DFT results

compound	case	functional	remark	principal ⁵⁹Co hyperfine value (smallest in size) [MHz]	principal ⁵⁹Co hyperfine value (middle in size) [MHz]	principal ⁵⁹Co hyperfine value (largest in size) [MHz]	core-polarization part of the isotropic ⁵⁹Co hyperfine coupling [MHz]
monoclinic hafnium(IV) oxide	hafnium-site cobalt (Co_Hf), charge +2, spin 3/2, about C1 symmetry, nucleus: Co with 6 O at 1.84 to 1.97 Å, part of the defect and with the most spin	HSE06 hybrid DFT	transition-metal guests' couplings missed their lab check; a lower, rearranged state exists; the ground state is unsure; the orbital term is left out, and may be large	12.3	13.7	-180	-95.1